Calculated properties

With DFT (r2SCAN), we obtain for intermetallic Hf$_{2}$IrHg (P4/nmm) a bulk modulus K of 131 GPa.
With hybrid DFT (HSE06), we obtain for cesium silver protactinium telluride (CsAg$_{2}$PaTe$_{4}$) (C2/m) a calculated bandgap of 1.28 eV.
Calculations on mercury gallium oxide (HgGaO$_{2}$) (C2/m) with hybrid DFT (HSE06) yield a calculated lowest direct bandgap of 0.87 eV and a calculated energy gap including spin-orbit interaction of 0.77 eV.
With DFT (r2SCAN), we obtain for molybdenum oxide (MoO$_{3}$) (R3c) a G of 25 GPa and a Young's modulus of elasticity of 61 GPa.
With BEEF-vdW, we obtain for H3 Mo3 N1 (R$\bar{3}$m) a net magnetization of 0.00 Bohr magnetons per atom.
Calculations on the neutral oxygen vacancy ($\mathrm{V_{O}}$) in As4 In1 O16 Sc3 (P$\bar{4}$m2) (O-rich) with DFT (r2SCAN) yield a formation energy of 2.59 eV.
With DFT (r2SCAN), we obtain for helium in an interstitial position ($\mathrm{He_{i}}$) in nickel iridium aluminum silicide (Ni$_{5}$Ir$_{2}$Al$_{5}$Si$_{3}$) (Pmm2) a He binding energy (one added atom) of -1.69 eV, an effective volume of one added helium atom of 3.8 Å^3 and a change in the cell's net magnetic moment due to a single helium interstitial of 0.00 Bohr magnetons.
Calculations on intermetallic Y$_{4}$Ni$_{11}$In$_{20}$ (C2/m) with DFT (r2SCAN) yield a mean formation energy of a set of vacancies of 0.98 eV.
Calculations on K2 S3 Se1 Zn1 Zr1 (Cm) (elements: metals) with DFT (r2SCAN) yield a lowest energy change on exchanging the positions of two dissimilar atoms of 1.86 eV.
Calculations on silicon replacing phosphorus ($\mathrm{Si_{P}}$) in ordered AlAs$_{0.25}$P$_{0.75}$ (P6$_{3}$mc) with the study of a defect (r²SCAN, against HSE06's band edges) yield a ΔH$_{f}$ of the defect at E$_{F}$ = E$_{VBM}$ + E$_{g}$/2 in its most favorable growth limit of 0.95 eV.
With r²SCAN+rVV10, we obtain for As6 Cu1 Ga1 Mg1 Sn3 (P3m1) an average volume per atom of 22.4 Å³/atom.
With r²SCAN+U, we obtain for yttrium copper oxide (YCuO$_{3}$) (P6$_{3}$/mmc) a net magnetization of 0.00 Bohr magnetons per atom.
Calculations on Nd4Sm2O9 (C2/m) with DFT (r2SCAN) yield a G of 57 GPa and a Young's modulus of elasticity of 150 GPa.
With DFT (r2SCAN), we obtain for gold tin oxide (AuSnO$_{4}$) (Cmmm) a G of 66 GPa and a Young's modulus of elasticity of 178 GPa.
Calculations on PN2H (P212121) with DFT (r2SCAN) yield a net magnetization of 0.00 Bohr magnetons per atom.
Calculations on calcium yttrium germanide (Ca$_{2}$Y$_{3}$Ge$_{3}$) (P6$_{3}$/mcm) with DFT (PBEsol) yield a calculated bandgap of 0.00 eV.
With r²SCAN+rVV10, we obtain for KLi2Zr3Rh2Pt2Bi3Te2 (P-4m2) a net magnetization of 0.00 Bohr magnetons per atom.
With r²SCAN+rVV10, we obtain for Cd3ZnTe4 (I-42m) a G of 16 GPa and a Young's modulus of elasticity of 42 GPa.
With DFT (r2SCAN), we obtain for Ca4Y2InO4 (I4/mmm) a formation energy per atom of -2.35 eV atom⁻¹.
With hybrid DFT (HSE06), we obtain for Cs1 H2 Rb1 S1 Se1 (Pm) a calculated lowest direct bandgap of 3.85 eV and a calculated energy gap including spin-orbit interaction of 3.77 eV.
Calculations on Cs2PbC14Bi6 (Pm) with r²SCAN+rVV10 yield a formation energy per atom of -0.06 eV atom⁻¹.
With the study of doping limits (r²SCAN+rVV10, against HSE06's band edges), we obtain for ordered Sr$_{0.75}$Ca$_{0.25}$Se (Cmmm) a p-type pinning energy relative to the VBM of -0.54 eV, an n-type doping limit (E$_{CBM}$ − E$_{F}$) of -1.21 eV and a larger of the n-type and p-type doping limits of -0.54 eV.
With r²SCAN+rVV10, we obtain for the Dy1 P2 Se6 Tl1 (001) surface (P2$_{1}$) (remark: 4f levels left out) an ionization potential (IP) of 5.07 eV.
Calculations on Ge1 Li1 S1 Se1 (P1) with hybrid DFT (HSE06) yield a calculated bandgap of 2.36 eV.